| compound | space group | method | energy relative to the composition-weighted average of Mg<sub>6</sub>HfO<sub>8</sub> and Cd<sub>6</sub>HfO<sub>8</sub> in their Fm-3m forms [meV per atom] |
|---|---|---|---|
| Mg3Cd3HfO8 | C2/m | optB88-vdW | 75.81 |